Computed values

We ran PET-MAD-S 1.6 (machine-learned potential) on K2PdH3Cl (space group Amm2) and found that its Hill shear modulus is 9.02 GPa, its Young's modulus E in the Hill approximation is 21.49 GPa, its Poisson's ratio (Voigt–Reuss–Hill average) is 0.192, its polycrystalline longitudinal elastic wave velocity v_l is 2.930 km/s, its transverse acoustic velocity v_T in polycrystalline form is 1.810 km/s and its Debye temperature (elastic) is 221.9 K.
When NbRh2Fe (space group P4/mmm) is calculated with WC, the calculated electronic band gap is 0.00 eV.
When NaSrRhF6 (space group P312) (biaxially strained by +0.8% in the (0001) plane) is calculated with PBEsol+DMFT, the largest paramagnetic-state d-shell local moment at long times is 0.025 Bohr magnetons and the largest instantaneous d-shell moment m_inst is 0.780 Bohr magnetons.
We ran DFT-HSE06 on SrPbMgH6 (space group P3m1) (keeping the BaSrMgH6 lattice) and found that its average nearest-neighbour interatomic distance is 2.056 Å and its mean distance between the lead site and the 12 closest atoms is 2.814 Å.
We ran DFT-PBEsol on Nb4Mn3Fe (space group Pmmm) (biaxially strained by +0.8% in the (010) plane) and found that its longest Mn–neighbour distance in the first coordination sphere is 2.648 Å and its strain perpendicular to the (010) plane is -0.851 %.
When Ag2HfS2Se (space group C2/m) (-2% strain applied along the [010] axis) is calculated with PET-OMat-S (machine-learned potential), the cell volume per atom is 23.5 Å3/atom.
When LaRe2B2 (space group I4/mmm) is calculated with DFT-HSE06, the electronic density of states near the Fermi level (within about 0.2 eV) is 0.319 states/eV per atom.
When ZnZrF6 (space group R-3m) (keeping the CdZrF6 lattice) is calculated with DFT-PBEsol, the B_0 is 38 GPa.